DFT results

WC run on tetragonal SnNiAg2 (100) in P4/nmm, d_slab = 8.4 Å finished: calculated band gap = 0.0 eV
DFT (PBEsol) run on tetragonal PtSrGe3 (100) in I4mm, d_slab = 4.5 Å (remark: doubtful) finished: density of states within about 0.2 eV of the Fermi level = 0.713 states/eV per atom
MACE-MPA-0 (machine-learned potential) run on rhombohedral TiSi4C5 in R3m, neutral Ti-on-Si antisite (site 2 of 4), 40-atom host supercell, chemical potentials taken from the elemental phases finished: formation energy = 1.4 eV
DFT (PBE) run on tetragonal AlRu2Nb (110) in P4/mmm, d_slab = 8.8 Å finished: density of states within about 0.2 eV of the Fermi level = 0.573 states/eV per atom
DFT (PBE) run on rhombohedral Hg2STe (11-20) in R3m, d_slab = 4.4 Å finished: electron affinity = 3.9 eV
PBE+D3(BJ) run on trigonal MoWS3Se in P3m1, Bi dopant on a Se site, 1 of 4 replaced (remark: doubtful: the moment doesn't fit the electron count, so bands are partly filled on this k-mesh) finished: net spin moment of the cell = 0.613 μB, largest spin moment on one atom = 0.083 μB
DFT (PBE) run on cubic Al4Y3LaO12 in Im-3m finished: volume = 10 Å³/atom
DFT (PBE) run on hexagonal VN in P63/mmc, Mn dopant on a vanadium site, 1 of 18 replaced (remark: doubtful) finished: substitution energy = 1.5 eV
AM05 run on tetragonal Hf2CN in P4/mmm finished: volume = 12 Å³/atom
HSEsol run on SiO2, (001) film, about 9 Å thick, with S for the outermost O finished: calculated band gap = 4.1 eV
DFT (PBE) run on cubic Al3Cu (111) in Pm-3m, d_slab = 4.5 Å (remark: doubtful) finished: density of states within about 0.2 eV of the Fermi level = 0.683 states/eV per atom
r2SCAN+D3(BJ) run on trigonal Sn2Pb3GeP6 in P31m (remark: doubtful) finished: hole mass (harmonic mean over directions) = 0.437 m_e